First-principles data

Formula & Space group & Case & Theory & Electron affinity [eV] \\
\hline
HfSSe & P21/m & sheet, 2 layers & r2SCAN+rVV10 & 5.1 \\